We ran LDA on rutile TiO2 with 1 La for Ti and 1 interstitial Li in 8 formula units (lowest arrangement found, stress-free, space group P1, the ideal rutile cell's axes a ≤ b) (remark: the same calculation in r2SCAN+rVV10 missed its lab check; the rutile cell is partly reconstructed; the cell is polar, so this may be a frozen ferroelectric's response; undoped rutile TiO2 comes out much too soft) and found that its soft-mode frequency along a is 257 cm-1, its soft-mode frequency along b is 257 cm-1, its soft-mode frequency along c is 114 cm-1, its soft-mode share of the ionic permittivity along a is 0.20, its soft-mode share of the ionic permittivity along b is 0.33 and its soft-mode share of the ionic permittivity along c is 0.16.

When RP-structured Sr₃Ti₂O₇ ((001) film clamped to the lattice of SrMoO3, space group Cmc21, the ideal Ruddlesden-Popper cell's axes a ≤ b) is calculated with PBEsol (remark: the same calculation in r2SCAN+rVV10 missed its lab check; functionals give different space groups; the cell is polar, so this may be a frozen ferroelectric's response; r2SCAN+rVV10 missed a lab check of how strain shifts anatase's soft mode), the soft-mode frequency along a is 84 cm-1, the soft-mode frequency along b is 84 cm-1, the soft-mode frequency along c is 190 cm-1, the soft-mode share of the ionic permittivity along a is 0.25, the soft-mode share of the ionic permittivity along b is 0.25 and the soft-mode share of the ionic permittivity along c is 0.29.

When LaScO₃ with the perovskite structure (equilibrium Pnma lattice, pseudocubic axes a, b, c from shortest to longest) is calculated with LDA (remark: the same calculation in r2SCAN+rVV10 missed its lab check), the soft-mode frequency along a is 142 cm-1, the soft-mode frequency along b is 162 cm-1, the soft-mode frequency along c is 162 cm-1, the soft-mode share of the ionic permittivity along a is 0.60, the soft-mode share of the ionic permittivity along b is 0.29 and the soft-mode share of the ionic permittivity along c is 0.29.

We ran PBEsol on Sc-doped rutile TiO₂ with 2 Sc replacing Ti and 1 O vacancy per 8 formula units (lowest arrangement found, (110) film clamped to the lattice of RuO2, space group Imm2, the ideal rutile cell's axes a ≤ b) (remark: the same calculation in r2SCAN+rVV10 missed its lab check; for one orientation of the dopants; r2SCAN+rVV10 missed a lab check of how strain shifts anatase's soft mode; undoped rutile TiO2 comes out much too soft) and found that its soft-mode frequency along a is 210 cm-1, its soft-mode frequency along b is 210 cm-1, its soft-mode frequency along c is 93 cm-1, its soft-mode share of the ionic permittivity along a is 0.10, its soft-mode share of the ionic permittivity along b is 0.10 and its soft-mode share of the ionic permittivity along c is 0.22.

We ran r2SCAN+rVV10 on an anatase TiO₂ supercell of 8 formula units with 1 Ti replaced by Ca and 2 H added interstitially (stress-free P1 structure, lowest-energy arrangement identified, parent anatase axes, a ≤ b) (remark: this method missed its lab check; the cell is polar, so this may be a frozen ferroelectric's response) and found that its soft-mode frequency along a is 270 cm-1, its soft-mode frequency along b is 132 cm-1, its soft-mode frequency along c is 268 cm-1, its soft-mode share of the ionic permittivity along a is 0.14, its soft-mode share of the ionic permittivity along b is 0.23 and its soft-mode share of the ionic permittivity along c is 0.23.

When anatase TiO2 with 2 Dy for Ti and 1 O vacancy in 8 formula units (lowest arrangement found, stress-free, space group P1, the ideal anatase cell's axes a ≤ b) is calculated with r2SCAN+rVV10 (remark: this method missed its lab check; the anatase cell is probably only metastable; the anatase cell is partly reconstructed), the soft-mode frequency along a is 430 cm-1, the soft-mode frequency along b is 122 cm-1, the soft-mode frequency along c is 240 cm-1, the soft-mode share of the ionic permittivity along a is 0.11, the soft-mode share of the ionic permittivity along b is 0.21 and the soft-mode share of the ionic permittivity along c is 0.11.

We ran PBEsol on rutile TiO2 ((110) film strained 25% of the way to the lattice of MoO2, space group Imma, the ideal rutile cell's axes a ≤ b) (remark: the same calculation in r2SCAN+rVV10 missed its lab check; r2SCAN+rVV10 missed a lab check of how strain shifts anatase's soft mode; undoped rutile TiO2 comes out much too soft) and found that its soft-mode frequency along a is 103 cm-1, its soft-mode frequency along b is 103 cm-1, its soft-mode frequency along c is 91 cm-1, its soft-mode share of the ionic permittivity along a is 0.16, its soft-mode share of the ionic permittivity along b is 0.16 and its soft-mode share of the ionic permittivity along c is 0.25.

When perovskite PbZrO3 (stress-free, space group R3c, pseudocubic axes a ≤ b ≤ c) is calculated with LDA (remark: the same calculation in r2SCAN+rVV10 missed its lab check; the cell is polar, so this may be a frozen ferroelectric's response), the soft-mode frequency along a is 62 cm-1, the soft-mode frequency along b is 62 cm-1, the soft-mode frequency along c is 62 cm-1, the soft-mode share of the ionic permittivity along a is 0.18, the soft-mode share of the ionic permittivity along b is 0.14 and the soft-mode share of the ionic permittivity along c is 0.14.

When anatase TiO2 with 4 interstitial H and 1 Ti vacancy in 16 formula units (space group P4̄, lowest-energy configuration sampled, fully relaxed at zero pressure, a ≤ b in the parent anatase frame) is calculated with r2SCAN+rVV10 (remark: this method missed its lab check), the soft-mode frequency along a is 232 cm-1, the soft-mode frequency along b is 232 cm-1, the soft-mode frequency along c is 338 cm-1, the soft-mode share of the ionic permittivity along a is 0.17, the soft-mode share of the ionic permittivity along b is 0.17 and the soft-mode share of the ionic permittivity along c is 0.66.

We ran PBEsol on rock-salt MgO with 4 Be for Mg in 16 formula units (one quasi-random cell, (001) film clamped to the lattice of VN, space group P1, pseudocubic axes a ≤ b) (remark: the same calculation in r2SCAN+rVV10 missed its lab check; r2SCAN+rVV10 missed a lab check of how strain shifts anatase's soft mode) and found that its soft-mode frequency along a is 395 cm-1, its soft-mode frequency along b is 165 cm-1, its soft-mode frequency along c is 241 cm-1, its soft-mode share of the ionic permittivity along a is 0.12, its soft-mode share of the ionic permittivity along b is 0.10 and its soft-mode share of the ionic permittivity along c is 0.16.

When a rutile TiO₂/HfO₂ (001) superlattice (C2/m phase, 5/1 cation-layer periodicity, no external stress, ideal rutile frame with a ≤ b) is calculated with PBEsol (remark: the same calculation in r2SCAN+rVV10 missed its lab check; the rutile cell can't hold a distortion that may lower it; undoped rutile TiO2 comes out much too soft), the soft-mode frequency along a is 44 cm-1, the soft-mode frequency along b is 44 cm-1, the soft-mode frequency along c is 36 cm-1, the soft-mode share of the ionic permittivity along a is 0.41, the soft-mode share of the ionic permittivity along b is 0.41 and the soft-mode share of the ionic permittivity along c is 0.90.

When perovskite CaTiO3 with 1 La for Ca and 1 N for O in 8 formula units (lowest arrangement found, stress-free, space group P1, pseudocubic axes a ≤ b ≤ c) is calculated with LDA (remark: the same calculation in r2SCAN+rVV10 missed its lab check; functionals disagree on how polar it is; the cell is polar, so this may be a frozen ferroelectric's response), the soft-mode frequency along a is 148 cm-1, the soft-mode frequency along b is 95 cm-1, the soft-mode frequency along c is 68 cm-1, the soft-mode share of the ionic permittivity along a is 0.21, the soft-mode share of the ionic permittivity along b is 0.13 and the soft-mode share of the ionic permittivity along c is 0.57.